* FePtNi6 [P4/mmm]: WC (remark: doubtful: it includes the strain energy of another functional's geometry) formation energy -0.06 eV atom⁻¹
* CdHgBr4 [P-4m2], +1.5% biaxial strain in the (001) plane: PET-MAD-S 1.6+D3(BJ) (machine-learned potential) strain energy per atom 1.043 meV per atom, mean in-plane stress σ∥ (positive = tensile) 0.313 GPa
* trigonal HgZnS2 [No. 156], +1% biaxial strain in the (10-10) plane, other dimensions held: PET-OMAD-S+D3(BJ) (machine-learned potential) strain energy per atom 2.205 meV per atom, mean in-plane stress σ∥ (positive = tensile) 1.591 GPa
* orthorhombic TlPbI3 [No. 63]: PET-MAD-S 1.6 (machine-learned potential) formation energy -0.92 eV atom⁻¹